formula	symmetry	system	method	remark	result
atomic H on O-precovered Rh(111) (11.9 O/nm²)	-	surface cell area 1.01 nm²	rev-vdW-DF2	this method missed its lab check on clean surfaces	energy of formation from H2(g) -0.12 eV; change in adsorption energy relative to the clean surface (positive = weaker binding) 0.40 eV
H-precovered 4H-SiC(000-1) surface with bilayer steps, bare only where the reaction needs open sites	-	reaction SiCl2(g) → SiCl2* (addition to dangling bonds; the Si atom bridges the two sites) at an atom of a step's edge and the lower terrace's nearest (bare Si and bare C), 2.62 nm² surface cell	r²SCAN+rVV10	-	d(Si–Si) at the TS (bond formed) 2.46 Å; TS distance between the Si and C atoms that become bonded 3.38 Å; lower bound on ν‡ (imaginary mode, absolute value) 208 cm^-1
P21/c Hf0.5Zr0.5O2 with 6.25% of the cations replaced by Si	-	+3% biaxial strain relative to the polar phase's (001) plane, lowest-energy orientation for this phase, one Hf15Zr15Si2O64 SQS cell	r²SCAN+rVV10	-	average volume per cation 35.39 Å³; in-plane film stress, averaged over the two in-plane directions (tensile > 0) 5.7 GPa
reaction Pt(CH3)2(CO)2(g) + 1/3 Si3H8(g) → PtSi(s) + 2 CO(g) + 4/3 H2(g) + 2 CH3(g)	-	-	ωB97M-V with measured sublimation enthalpies and rev-vdW-DF2's formation energy of the solid	this method missed its lab check	ΔH_298K for the reaction 1.25 eV
gaseous HfH(NMe2)2	-	name: bis(dimethylamido)hydridohafnium	ωB97M-V without VV10//ωB97X-D3(BJ)	not checked against measurements	mean static electronic polarisability 19.3 Å³
reaction Ru(C2H5)Cp(CO)* → RuCp(CO)* + C2H5* on Ru(10-11)	-	-	optB88-vdW//rev-vdW-DF2	the same calculation in rev-vdW-DF2 missed its lab check; a bond is so stretched that an adsorbate may be little more than its pieces; the barrier may be far too high, as the path may not begin at the reactant's lowest pose; the path may not begin at the reactant's pose	forward activation barrier from the adsorbed reactant 1.04 eV
Σ9 (221)[1-10] symmetric tilt grain boundary in CsCl-type NiAl	-	loaded normal to the GB at 0 K, lateral dimensions fixed, 56-site bicrystal, minimum width 4.0 Å, GB spacing 14 Å, 450 eV cutoff, strain relative to the clean bicrystal length, tension positive	RPBE	a lower structure of the boundary may exist; not fully relaxed	normal stress at 21.75% strain 12.8 GPa; normal stress at 22.5% strain 12.8 GPa; normal stress at 24% strain 12.1 GPa
amorphous In-Ga-Zn oxide (In:Ga:Zn = 3:1:2)	-	O atom (bonded to 3 In and 1 Zn at 1.95 to 2.36 Å), defect-free, quenched sample 4	HSE06 on r²SCAN geometries	such values missed their lab check; a learned potential made the glass	nuclear quadrupole coupling constant C_Q of ¹⁷O 3.42 MHz
cyclo[C(CC)CCCHCHCH]* → CCHCHCHC(C)CC* on Mo(321)	-	-	r²SCAN+rVV10//rev-vdW-DF2	not checked against measurements	reaction energy at infinite separation of the adsorbed species 0.03 eV
the reaction SiFI3* → SiFI2* + I* on Si-terminated NiSi2(111)	-	-	r²SCAN+rVV10//rev-vdW-DF2	the same calculation in rev-vdW-DF2 missed its lab check; the saddle is mainly another motion than the bond's breaking	forward activation barrier from the adsorbed reactant 0.31 eV; apparent activation energy relative to the gas-phase reactant -0.37 eV
tungsten carbide W2C	P-31m	Ag-for-C substitution, lowest-energy inequivalent site, rich limits bounded by the elemental phases or spontaneous vacancy formation, competing compounds not considered	PBEsol on r²SCAN geometries	not checked against measurements	E_sol(Ag), W-rich, μ_Ag = E_bulk(Ag) 6.09 eV; E_sol(Ag), C-rich, μ_Ag = E_bulk(Ag) 6.29 eV
gaseous IrCp(py)	-	name: (cyclopentadienyl)(pyridine)iridium	r²SCAN-D4//ωB97X-D3(BJ)	not checked against measurements; the ion is at best metastable; a dipole-bound anion wouldn't show in this basis	AEA (anion rearranges) 0.24 eV
Ta	Im-3m	isolated [110] nanowire with a diameter of 1.09 nm, made, 24 atoms/cell	PBEsol on rescaled r²SCAN geometries	not checked against measurements	per-atom excess energy E_exc vs. bulk (0 K) 1.206 eV per atom; (E − E_bulk)/A at 0 K (A the nominal surface area) 2.95 J/m²
monoclinic P21/c ZrO2 co-doped with La (6.25%) and Nb (6.25%) on the cation sublattice	-	unstressed, disorder represented by a single Zr28La2Nb2O64 quasirandom cell	r²SCAN+rVV10	-	average Z*_Born(La) 4.36 e; average Z*_Born(Zr) 5.34 e; average Z*_Born(Nb) 6.32 e; average Z*_Born(O) -2.67 e
In-Ga-Zn oxide (amorphous, 10:1:1 metal atomic ratio)	-	O atom (neighbours Ga at 1.90 Å (which has 4 O), In at 2.10 Å (5 O), In at 2.22 Å (5 O), In at 2.32 Å (6 O); 2.71 Å from the defect) at an O vacancy holding one H (charge +1; as H on metal; the missing O was bonded to 3 In; nearest metals In at 2.1 Å, In at 2.3 Å, In at 2.4 Å, In at 2.9 Å and Zn at 3.2 Å)	HSE06 on r²SCAN geometries	such values missed their lab check; a learned potential made the glass	nuclear quadrupole coupling constant C_Q of ¹⁷O 3.60 MHz; asymmetry parameter η of the electric field gradient tensor 0.09
scandium ruthenium carbide ScRu3C	Pm-3m	geometry optimized at the r²SCAN level	r²SCAN + spin-orbit coupling	-	ρ₀λ product (constant mean free path approximation) 13.1 ×10⁻¹⁶ Ω m²
ScAl7N8	Cm	interstitial Zn, an ordered alloy, in the growth that favours it most, with chemical potentials relative to the elements of 0 eV for Zn	r²SCAN with HSE06 band edges	a lower state may be missing; not checked against measurements	formation energy at the VBM for charge state +2 -0.97 eV; formation energy at the VBM for charge state +1 2.93 eV; formation energy at the VBM for charge state 0 6.51 eV; formation energy at the VBM for charge state -3 22.77 eV; defect formation enthalpy with the Fermi energy at midgap 4.37 eV
W(110) (clean surface)	-	(diisopropylamino)silane adsorbed on a full inhibitor layer of butanethiol (bound by BuSH → C4H9* + S* + ½ H2; 2.7 per nm²), less one molecule per cell,, 1.48 nm² supercell	transition-state theory on rev-vdW-DF2//r²SCAN+rVV10	not checked against measurements; with estimated vibrations	Arrhenius activation energy of molecular desorption at 250 °C 2.78 eV; log10(k_des/s⁻¹) for molecular desorption at 150 °C -14.3; log10(k_des/s⁻¹) for molecular desorption at 250 °C -8.0; log10(k_des/s⁻¹) for molecular desorption at 350 °C -3.7
N on O's site in amorphous In-Ga-Zn oxide (In:Ga:Zn = 2:1:2)	-	at an O site originally bonded to Zn at 2.01 Å, In at 2.08 Å, In at 2.19 Å, In at 2.24 Å	HSE06 (relaxed in HSE06)	a learned potential made the glass; not checked against measurements, and a related check on crystals missed; one site in one model	donor level (+/0) below Ec 0.28 eV; acceptor level (0/-) below Ec 1.10 eV; transition level (+/-) above Ev 1.76 eV; donor level (+/0) above Ev 2.17 eV; acceptor level (0/-) above Ev 1.35 eV
amorphous InGaZnO4 of low density (5.53 g/cm³)	-	O atom (bonded to 2 Ga and 1 Zn; 3.27 Å from the defect) at an O vacancy (charge +2; the missing O was bonded to 1 In and 2 Ga; nearest metals In at 2.1 Å, Ga at 2.6 Å, Ga at 2.6 Å, In at 3.3 Å and Zn at 3.4 Å)	LAK on r²SCAN geometries	such values missed their lab check; a learned potential made the glass	nuclear quadrupole coupling constant C_Q of ¹⁷O 5.66 MHz
Si0.5Ge0.5(100)-(2×1), with one Cl on each dimer atom	-	one impact of a neutral 25 eV Ar atom, incident along the normal, on a line that passes 0.53 Å from Cl 2.0 Å above the top and 1.22 Å from Ge at the top, slab at 0 K, depths below the host's highest atom, negative above it	r²SCAN molecular dynamics	one trajectory, not a mean	total kinetic energy of the slab atoms after 205.9 fs 6.49 eV; total kinetic energy of the slab atoms after 331.9 fs 5.65 eV
Σ59 (7-13)[11-2] symmetric tilt CSL boundary in Al (fcc)	-	-	DFT (PBEsol)	not checked against measurements	work of separation per unit area 1.82 J/m²
an isolated pair of neutral Ga and Re atoms	-	lowest electronic state found	scalar-relativistic r²SCAN	-	highest occupied orbital eigenvalue εH at 1.4 Å -4.14 eV; highest occupied orbital eigenvalue εH at 1.5 Å -4.41 eV; highest occupied orbital eigenvalue εH at 1.6 Å -4.62 eV; highest occupied orbital eigenvalue εH at 1.8 Å -4.99 eV; highest occupied orbital eigenvalue εH at 2 Å -4.67 eV; highest occupied orbital eigenvalue εH at 2.2 Å -4.31 eV
3-layer stack of InSe in AbbA BccB CbbC stacking	-	sites labeled bottom to top, uppercase for anions and lowercase for cations	DFT-LDA	not checked against measurements	lattice constant a (taken from the isolated layer and kept fixed) 3.951 Å; electrostatic potential difference (vacuum above minus vacuum below) -14.4 mV; 2D polarization Pz (+z upward, normal to the layers) -0.128 pC/m